DD-PBE0 on HSE06 geometries run on gallium nitride, Mn_{Ga}-Liᵢ pair, charge 0, spin 5/2, about Cs symmetry, nucleus: Ga with 4 N at 1.91 to 1.97 Å, 3.04 Å from the atom with the most spin (remark: the isotropic part lacks core polarization) finished: ⁶⁹Ga isotropic hyperfine coupling = 8.93 MHz, ⁶⁹Ga anisotropic hyperfine parameter b (A∥ = a + 2b) = 0.74 MHz